| compound | system | theory | remark | C 1s core-level binding energy relative to E_F (calibrated against one experimental peak) [eV] |
|---|---|---|---|---|
| clean Al(111) surface | C atom (in C6H5CoO; bonded to H, 2 C and Co; one of 5 alike) of the adsorbed product of the step CoCp(CO)2 → Co(C5H5)(CO)* + CO*, at a coverage of 0.91/nm² | r²SCAN ΔSCF on r²SCAN+rVV10 geometries | its lab check passed, but had no case like this; the product may have lower forms; a charge-transfer final state, so the main line may lie higher | 284.97 |